Computed values

Calculations on the B_Si defect in Ca2SiB2O7 (space group No. 113) with r2SCAN with HSE06 band edges (remark: further charges may be stable) yield a transition level above valence band (0/-1) of 1.74 eV and a transition level below conduction band (0/-1) of 5.98 eV.